- Sb in place of one Si atom 2.7 Å below the Si-terminated hexagonal MoSi2(10-11) surface: rev-vdW-DF2 Sb height above the topmost atoms of the clean surface -2.61 angstrom, off-center displacement of Sb 0.12 angstrom, nearest Sb–Mo separation 2.61 angstrom, nearest Sb–Si separation 2.73 angstrom, Bader net atomic charge Q(Sb) -0.04 e, maximum relaxation distance of any host atom 0.42 angstrom
- substitutional Sb at a site 0.3 Å below the Ru(10-11) surface: rev-vdW-DF2 Sb height above the topmost atoms of the clean surface 0.32 angstrom, off-center displacement of Sb 0.62 angstrom, nearest Sb–Ru separation 2.66 angstrom, Bader net atomic charge Q(Sb) 0.23 e, maximum relaxation distance of any host atom 0.10 angstrom